First-principles data

formula	symmetry	case	theory	remark	result	experiment
Pb3SnTi2O9	P4mm	-	hybrid DFT (HSE06)	-	calculated energy gap 2.4 eV	-
MoFe2ScN	P4/mmm	-	r²SCAN+rVV10	not the ground state	near-Fermi-level density of states (DOS, window half-width ≈ 0.2 eV) 0.516 states/eV per atom; spin polarization near the Fermi level -67.44 %; maximum local spin moment 2.399 Bohr magnetons	-
MgTiRhTl	F-43m, #216	-	DFT (PBEsol)	without LO-TO splitting	highest Γ-point phonon frequency 298 cm^-1	-
NbCo3	Fmmm, #69	-	MS0	-	near-Fermi-level density of states (DOS, window half-width ≈ 0.4 eV) 0.606 states/eV per atom; spin polarization near the Fermi level -40.61 %; maximum local spin moment 1.345 Bohr magnetons	-
ordered Ta0.25Nb0.75As0.5P0.5	Cm, #8	-	HSE03+SOC	-	average volume per atom 16 Å3/atom	-
beta-gallium nitride	-	(110) biaxial strain, ε∥ = +2.4%, ε⊥ = 0	DFT (r2SCAN)	-	lowest Γ-point phonon frequency excluding acoustic modes (imaginary reported as negative) 496.0 cm^-1; orientationally averaged electronic relative permittivity εr,∞ 5.773; long-wavelength refractive index n∞ averaged over polarisation directions 2.403	unstrained GaN (zinc blende, F-43m): electronic permittivity = 5.35 (single crystal, 300 K); unstrained GaN (zincblende, F-43m): refractive index = 2.5 (at 413 nm)
LaRu2B2	Fddd, #70	-	DFT (PBEsol)	-	resistivity ρ at 300 K 65 micro-ohm cm	-
CsRbLi2Cl4	Amm2	-	hybrid DFT (HSE06)	-	calculated energy gap 6.5 eV	-